DFT results

Crystal  Symmetry  Functional  Electron band mass [m0]
LaLuAl$_2$O$_6$  I-42m, No. 121  DFT (LDA)  0.73